cubic dititanium carbide, crystal structure from r2SCAN | r²SCAN | specific Sharvin conductance, (001) plane: 0.299 ×10¹⁵ S/m² | specific Sharvin conductance, (110) plane: 0.309 ×10¹⁵ S/m² | specific Sharvin conductance, (111) plane: 0.324 ×10¹⁵ S/m²